Simulation summary

amorphous Ge30Si28Se42 / r²SCAN+rVV10 (remark: a learned potential made the glass) / mass density (ρ) 4.062 g/cm3 / elastic modulus 42.6 GPa / CN_avg 3.17 / average bond length d_avg 2.396 Å / ΔE_form -0.121 eV/atom
amorphous 67.1HfO₂–15.5Al₂O₃–8.7La₂O₃–8.7SiO₂ (mol%) / r²SCAN+rVV10 (remark: a learned potential made the glass) / mass density (ρ) 7.121 g/cm3 / elastic modulus 133 GPa / cation coordination number (mean) 5.78 / average bond length d_avg 2.089 Å / ΔE_form -3.57 eV/atom